CO₂Ti₄ (P3̄m1) by r²SCAN+rVV10 → formation energy -2.00 eV/atom
cadmium zinc telluride (CdZnTe₂) (P4̄m2) by r2SCAN → total magnetic moment per atom 0.00 μB per atom
ScFeRh2Al2 (P4/mmm) by r2SCAN → largest atomic magnetic moment 2.16 μB, μ0M 0.00 T, abs(P(EF)) 0.00 %, E(lowest non-FM order) − E(FM) -65 meV per magnetic atom
AlSnAsO4 (Pnma) by r²SCAN+rVV10 → mean atomic volume 12.9 Å³/atom
Br₃HMn₄Te₂ (P3m1) by HSE06 → computed direct gap Eg^dir 2.49 eV
Mn4GaGe (P4/nmm) by r2SCAN → largest atomic magnetic moment 3.78 μB, μ0M 0.00 T, abs(P(EF)) 0.00 %, E(lowest non-FM order) − E(FM) -97 meV per magnetic atom
potassium magnesium antimonide (KMgSb) (P4/nmm), (001) facet by r²SCAN+rVV10 → ionization potential (IP) 2.40 eV
palladium gallium oxide (PdGa₂O₅) (C2/m) by r2SCAN → formation energy -1.46 eV/atom
yttrium molybdenum selenide (YMoSe₃) (C2/m) by r²SCAN+rVV10 → largest atomic magnetic moment 1.05 μB, μ0M 0.00 T, E(lowest non-FM order) − E(FM) -142 meV per magnetic atom
cobalt telluride (Co₃Te₄) (Fd3̄m) by r2SCAN → largest atomic magnetic moment 1.83 μB, μ0M 0.00 T, abs(P(EF)) 0.00 %, E(lowest non-FM order) − E(FM) -14 meV per magnetic atom
PrTm4OsTe4 (Cm) by r²SCAN+rVV10 (remark: 4f moments left out; the magnetic order is undecided) → largest atomic magnetic moment 0.05 μB, μ0M 0.04 T, abs(P(EF)) 9 %
intermetallic Co₄Rh₅Pt (Amm2) by r2SCAN → B0 229 GPa
iron vanadium oxide (FeVO₄) (I4₁md) by r²SCAN+U → maximal altermagnetic spin-splitting energy 0.62 eV, average AM spin splitting 0.108 eV, energy gain of the most stable altermagnetic configuration over the lowest non-altermagnetic one 8.5 meV per magnetic atom
gadolinium zirconium oxide (GdZrO₄) (P1) by r2SCAN (remark: the magnetic order is undecided) → total magnetic moment per atom 0.22 μB per atom
intermetallic In₃AlBi₄ (P4̄3m) by r²SCAN+rVV10 → total magnetic moment per atom 0.00 μB per atom
copper ruthenium oxide (CuRuO₃) (P1) by r2SCAN → largest atomic magnetic moment 0.95 μB, μ0M 0.00 T, abs(P(EF)) 3 %